1. Si(001)-(2×1):H, reaction Si2H6(g) + H* → SiH3* + SiH4(g) (exchange with a surface group; the two bonds swap partners) at a surface Ge atom next to Ge, surface supercell of 2.36 nm²: transition-state theory on HSE06-D3(BJ)//r²SCAN+rVV10 (remark: not checked against measurements) log10[k(800 °C)/s⁻¹], starting from the adsorbed state 2.9, log10[k(1000 °C)/s⁻¹], starting from the adsorbed state 4.5
2. otherwise H-covered Si(001)-2×1 with rebonded SB steps, reaction GeH3* + H* → GeH2* + H2(g) (elimination from an adsorbed fragment; the group's H leaves with the other site's H, and its Ge atom bonds to that site) at two neighbouring rebonded atoms at a step's foot (Si-GeH3 and Si-H), 4.73 nm² cell: transition-state theory on HSE06-D3(BJ)//r²SCAN+rVV10 with a ωB97M-V cluster correction (remark: not checked against measurements) base-10 logarithm of the barrier-crossing rate constant in s⁻¹ at 400 °C -9.2, base-10 logarithm of the barrier-crossing rate constant in s⁻¹ at 600 °C -4.1, base-10 logarithm of the barrier-crossing rate constant in s⁻¹ at 800 °C -0.9, base-10 logarithm of the barrier-crossing rate constant in s⁻¹ at 1000 °C 1.3
3. OH-terminated α-cristobalite SiO2(101), 4.9 single SiOH/nm², reaction O-HfI3* + H2S → O-HfI2(SH)* + HI (co-reactant's ligand exchange; following O-H* + HfI4 → O-HfI3* + HI; the grafted Hf is bonded to one O and one OH of the surface), surface supercell of 1.63 nm²: transition-state theory on r²SCAN+rVV10 (remark: this method missed its lab check on barriers; the products lie above the transition state) log10[k(300 °C)/s⁻¹], starting from the adsorbed state 3.9, log10[k(400 °C)/s⁻¹], starting from the adsorbed state 5.0